| Crystal | Symmetry | Case | Functional | Remark | Result |
|---|---|---|---|---|---|
| Be3Mn | Pm-3m | (111) surface, 7.4 Å film | DFT-PBEsol | - | mean nearest-neighbor separation 2.185 angstrom; height difference between the highest and lowest nuclei in the film 5.718 angstrom; shortest interatomic distance d_min 2.124 angstrom |
| vacancy-ordered double perovskite cesium hexachlorotungstate(IV) | - | (110) surface, 10.7 Å film | DFT (r2SCAN) | - | mean nearest-neighbor separation 2.645 angstrom; height difference between the highest and lowest nuclei in the film 10.57 angstrom; shortest interatomic distance d_min 2.354 angstrom |
| ordered Ta0.5Nb1.5CS2 | - | two-dimensional (2D) nanosheet | DFT (r2SCAN) | - | mean nearest-neighbor separation 2.334 angstrom; vertical height h between the lowest and highest atoms 5.603 angstrom; lattice constant a 3.288 angstrom; lattice parameter b 5.697 angstrom; average distance from Nb to its 6 nearest neighbors 2.369 angstrom; average distance from Ta to its 6 nearest neighbors 2.354 angstrom |
| indium bismuthide | No. 129 | (001) surface, 5.0 Å film | DFT-PBE | - | mean nearest-neighbor separation 3.116 angstrom; height difference between the highest and lowest nuclei in the film 3.749 angstrom; shortest interatomic distance d_min 3.116 angstrom |
| tetradymite-type Bi2Se2Te | - | two-dimensional (2D) nanosheet, 2 layers | PBE+D3(BJ) | - | mean nearest-neighbor separation 2.943 angstrom; vertical height h between the lowest and highest atoms 16.98 angstrom; mean layer spacing 9.689 angstrom |
| ordered GaP0.6As0.4 | No. 160 | (11-20) surface, 5.9 Å film | DFT-PBE | - | mean nearest-neighbor separation 2.387 angstrom; height difference between the highest and lowest nuclei in the film 4.568 angstrom; shortest interatomic distance d_min 2.344 angstrom |
| ordered ZnS0.6Se0.2Te0.2 | No. 44 | (010) surface, 3.9 Å film | DFT (r2SCAN) | - | mean nearest-neighbor separation 2.306 angstrom; height difference between the highest and lowest nuclei in the film 3.559 angstrom; shortest interatomic distance d_min 2.237 angstrom |
| WTiC2 | No. 187 | (11-20) surface, 5.4 Å film | DFT-PBEsol | - | mean nearest-neighbor separation 2.019 angstrom; height difference between the highest and lowest nuclei in the film 4.195 angstrom; shortest interatomic distance d_min 1.938 angstrom |
| zinc-blende aluminum phosphide | - | (110) surface, 11.6 Å film | DFT-PBEsol | - | mean nearest-neighbor separation 2.342 angstrom; height difference between the highest and lowest nuclei in the film 10.05 angstrom; shortest interatomic distance d_min 2.320 angstrom |
| Li5Mg | P-62m | (10-10) surface, 9.1 Å film | DFT-PBEsol | - | mean nearest-neighbor separation 2.994 angstrom; height difference between the highest and lowest nuclei in the film 8.053 angstrom; shortest interatomic distance d_min 2.978 angstrom |
| α-quartz silica | No. 152 | (0001) surface, 5.5 Å film | DFT-PBEsol | - | mean nearest-neighbor separation 1.578 angstrom; height difference between the highest and lowest nuclei in the film 4.477 angstrom; shortest interatomic distance d_min 1.525 angstrom |
| TaMo | - | film with its surfaces parallel to the (010) planes, about 9 Å thick ({110} on the underlying cubic axes), with Nb for the outermost Ta | DFT-PBE | - | mean nearest-neighbor separation 2.732 angstrom; vertical height h between the lowest and highest atoms 7.007 angstrom; substituent–host NN distance in the slab 2.770 angstrom |
| VCoSi | F-43m | (110) surface, 7.7 Å film | DFT-PBE | - | mean nearest-neighbor separation 2.269 angstrom; height difference between the highest and lowest nuclei in the film 5.667 angstrom; shortest interatomic distance d_min 2.246 angstrom |
| ScTaFe2 | No. 225 | (110) surface, 6.4 Å film | DFT-PBEsol | doubtful | mean nearest-neighbor separation 2.531 angstrom; height difference between the highest and lowest nuclei in the film 4.789 angstrom; shortest interatomic distance d_min 2.460 angstrom |
| rutile-type ruthenium dioxide | - | (001) surface, 7.7 Å film | DFT-PBEsol | - | mean nearest-neighbor separation 1.880 angstrom; height difference between the highest and lowest nuclei in the film 6.016 angstrom; shortest interatomic distance d_min 1.827 angstrom |
| CaBe2Ge2 | No. 129 | (100) surface, 8.1 Å film | DFT-PBE | - | mean nearest-neighbor separation 2.467 angstrom; height difference between the highest and lowest nuclei in the film 6.404 angstrom; shortest interatomic distance d_min 2.276 angstrom |